Computed values

near-interface Ga dangling bond with three N back-bonds at Si3N4 on both polar faces of Al0.25Ga0.75N, 0.6 Å into the Al0.25Ga0.75N from interface 1, the metal face, (0001), of Al0.25Ga0.75N against Si3N4, total charge 0, reaction: Ga• + H2 → Ga-H + H / HSE06 (remark: one path at one site in one model; the released atom ends up bonded, not free; an end point may not be fully relaxed; the path dips below its start; not checked against measurements) / formation energy of the initial state from the neutral dangling bond and gas-phase H2: 0.78 eV